First-principles data

ScZn2Ga (space group #123), neutral Ga vacancy, 32-atom host supercell | DFT (LDA) | density of states within about 0.4 eV of the Fermi level: 0.567 states/eV per atom